Within DFT (r2SCAN), SrRh2 [Fd-3m] is found to have an rms atomic displacement of strontium per Cartesian direction at 0 K of 0.041 Å and an rms atomic displacement of rhodium per Cartesian direction at 0 K of 0.039 Å. YSb3O9 [P2_1/m] was studied in DFT (r2SCAN), where its rms atomic displacement of yttrium per Cartesian direction at 0 K equals 0.034 Å, its rms atomic displacement of antimony per Cartesian direction at 0 K equals 0.028 Å and its rms atomic displacement of oxygen per Cartesian direction at 0 K equals 0.054 Å. Within DFT (r2SCAN), SrIn3 [P6_3/mmc] is found to have an rms atomic displacement of strontium per Cartesian direction at 0 K of 0.048 Å and an rms atomic displacement of indium per Cartesian direction at 0 K of 0.048 Å. Within DFT (r2SCAN), Cu2FeSiSe4 [I-42m] is found to have an rms atomic displacement of copper per Cartesian direction at 0 K of 0.053 Å, an rms atomic displacement of iron per Cartesian direction at 0 K of 0.049 Å, an rms atomic displacement of silicon per Cartesian direction at 0 K of 0.049 Å and an rms atomic displacement of selenium per Cartesian direction at 0 K of 0.042 Å. InAlTeO6 [P-31c] was studied in DFT (r2SCAN), where its rms atomic displacement of indium per Cartesian direction at 0 K equals 0.032 Å, its rms atomic displacement of aluminum per Cartesian direction at 0 K equals 0.043 Å, its rms atomic displacement of tellurium per Cartesian direction at 0 K equals 0.027 Å and its rms atomic displacement of oxygen per Cartesian direction at 0 K equals 0.051 Å. Within DFT (r2SCAN), SrCaSi [Pnma] is found to have an rms atomic displacement of strontium per Cartesian direction at 0 K of 0.049 Å, an rms atomic displacement of calcium per Cartesian direction at 0 K of 0.054 Å and an rms atomic displacement of silicon per Cartesian direction at 0 K of 0.058 Å. Gd2Si2O7 [P2_1/c] was studied in DFT (r2SCAN), where its rms atomic displacement of gadolinium per Cartesian direction at 0 K equals 0.032 Å, its rms atomic displacement of silicon per Cartesian direction at 0 K equals 0.040 Å and its rms atomic displacement of oxygen per Cartesian direction at 0 K equals 0.055 Å. Mg3Nb6O11 [P-3m1] was studied in DFT (r2SCAN), where its rms atomic displacement of magnesium per Cartesian direction at 0 K equals 0.049 Å, its rms atomic displacement of niobium per Cartesian direction at 0 K equals 0.030 Å and its rms atomic displacement of oxygen per Cartesian direction at 0 K equals 0.052 Å. Within DFT (r2SCAN), LiBaBO3 [P2_1/c] is found to have an rms atomic displacement of lithium per Cartesian direction at 0 K of 0.082 Å, an rms atomic displacement of barium per Cartesian direction at 0 K of 0.037 Å, an rms atomic displacement of boron per Cartesian direction at 0 K of 0.054 Å and an rms atomic displacement of oxygen per Cartesian direction at 0 K of 0.063 Å. Within r2SCAN+rVV10, Cs3Nb2Br9 [P6_3/mmc] is found to have an rms atomic displacement of cesium per Cartesian direction at 0 K of 0.051 Å, an rms atomic displacement of niobium per Cartesian direction at 0 K of 0.040 Å and an rms atomic displacement of bromine per Cartesian direction at 0 K of 0.052 Å. Within r2SCAN+rVV10, SrCaMgSbAs [Cmc2_1] is found to have an rms atomic displacement of strontium per Cartesian direction at 0 K of 0.047 Å, an rms atomic displacement of calcium per Cartesian direction at 0 K of 0.053 Å, an rms atomic displacement of magnesium per Cartesian direction at 0 K of 0.059 Å, an rms atomic displacement of antimony per Cartesian direction at 0 K of 0.040 Å and an rms atomic displacement of arsenic per Cartesian direction at 0 K of 0.043 Å. CoSb2O6 [P-31m] was studied in r2SCAN+U, where its rms atomic displacement of cobalt per Cartesian direction at 0 K equals 0.043 Å, its rms atomic displacement of antimony per Cartesian direction at 0 K equals 0.029 Å and its rms atomic displacement of oxygen per Cartesian direction at 0 K equals 0.052 Å. Within DFT (r2SCAN), ilmenite-type ZnTiO3 is found to have an rms atomic displacement of zinc per Cartesian direction at 0 K of 0.042 Å, an rms atomic displacement of titanium per Cartesian direction at 0 K of 0.039 Å and an rms atomic displacement of oxygen per Cartesian direction at 0 K of 0.054 Å. Within r2SCAN+rVV10, La3YS6 [R-3] is found to have an rms atomic displacement of lanthanum per Cartesian direction at 0 K of 0.038 Å, an rms atomic displacement of yttrium per Cartesian direction at 0 K of 0.041 Å and an rms atomic displacement of sulfur per Cartesian direction at 0 K of 0.055 Å. YCu7O12 [Im-3] was studied in DFT (r2SCAN), where its rms atomic displacement of yttrium per Cartesian direction at 0 K equals 0.038 Å, its rms atomic displacement of copper per Cartesian direction at 0 K equals 0.035 Å and its rms atomic displacement of oxygen per Cartesian direction at 0 K equals 0.053 Å. Y2MgCu2 [P4/mbm] was studied in DFT (r2SCAN), where its rms atomic displacement of yttrium per Cartesian direction at 0 K equals 0.044 Å, its rms atomic displacement of magnesium per Cartesian direction at 0 K equals 0.063 Å and its rms atomic displacement of copper per Cartesian direction at 0 K equals 0.050 Å.